compound & theory & interface separation energy [J/m²] & closest atomic contact across the interface [Å] & ΔΦ (film relative to the substrate) [eV] \\
\hline
CuS₂ (110) (Pa-3) with a Ti (0001) (P6₃/mmc) overlayer & r2SCAN+rVV10 & 4.86 & 2.28 & -0.63 \\